Computed values

At the r²SCAN+rVV10 level, Au₃Bi₂In₂ in #12 shows a number of 6s electrons per bismuth atom in filled states of 1.9, an occupied Bi 6s band center relative to the Fermi level of -10.99 eV, a number of 6p electrons per bismuth atom in filled states of 3.1 and an occupied Bi 6p band center relative to the Fermi level of -3.19 eV.
According to r2SCAN meta-GGA, ordered Sr₀.₅Ca₀.₅Zr₀.₅Ti₀.₅O₃ in #216 has a volume per atom of 12.8 Å3/atom.